Computed values

crystal, system, functional, remark, result
bare Ru(0001), "reaction C8H17S* + H2 → OctSH + H* at a full inhibitor layer of 1-octanethiol (bound by OctSH → C8H17S* + ½ H2; 5.7 per nm²), 1.57 nm² cell", optB88-vdW//r²SCAN+rVV10, r2SCAN+rVV10 missed its lab check on layers' densities and losses, "ΔE, separated reactants → adsorbed products 0.72 eV; reaction energy between isolated reactants and isolated products 3.17 eV; product desorption energy 2.45 eV"
m-ZrO2(-111) hydroxylated with 4.5 bridging OH nm⁻², "reaction [C4H9S]* + MoO2Cl2 → Cl* + [C4H9S]MoO2Cl* at a full inhibitor layer of butanethiol (bound by BuSH + OH* → C4H9S* + H2O; 3.0 per nm²), 1.33 nm² surface unit cell", HSE06-D3(BJ)//r²SCAN+rVV10, not checked against measurements, reaction energy between isolated reactants and isolated products 0.17 eV